N on O's site near the interface of amorphous SiO2 on amorphous InGaZnO4, 3.0 Å into the amorphous InGaZnO4 from interface 1, at a site bonded to 1 Ga + 1 In + 2 Zn / r2SCAN (remark: one site in one model; one charge is only metastable; the glass itself may hold the carrier; includes a wider rearrangement of the stack; not converged with the cell's size; an unsure charge correction; the same calculation in HSE06 missed its lab check) / E(+5/+4) − E$_{V}$, with E$_{V}$ of amorphous InGaZnO$_{4}$: 2.32 eV